First-principles data

We ran harmonic transition-state theory on r2SCAN+rVV10//rev-vdW-DF2 on the reaction Ru(cymene)* + O* → Ru(cyclo[C(C(CH3)2)CHCHC(CH3)CHCH])* + OH* on Ru(10-11) (cymene: p-cymene) (remark: the same calculation in rev-vdW-DF2 missed its lab check on barriers; the barrier may be too low, as DFT didn't follow the whole path) and found that its log10 of the forward rate constant in s⁻¹ at 200 °C, per site at unit coverages is -2.2, its log10 of the forward rate constant in s⁻¹ at 300 °C, per site at unit coverages is 0.5, its log10 of the forward rate constant in s⁻¹ at 400 °C, per site at unit coverages is 2.5 and its base-10 logarithm of the per-site reverse rate constant in s⁻¹ at 300 °C and unit coverages is -2.3. We ran harmonic transition-state theory on rev-vdW-DF2 on the surface reaction SiH(CH₃)₃_ads → Si(CH₃)₃_ads + H_ads on single-crystal Mo(110) (remark: this method missed its lab check on barriers; the path may rise further; it probably has a faster way to split; only an estimate, as no saddle converged) and found that its log10(kf/s⁻¹) at 200 °C is 9.8, its log10(kf/s⁻¹) at 300 °C is 10.1, its log10(kf/s⁻¹) at 400 °C is 10.2, its base-10 logarithm of the per-site reverse rate constant in s⁻¹ at 300 °C and unit coverages is -1.6 and its log10 of the reactive sticking coefficient at 300 °C is -2.1.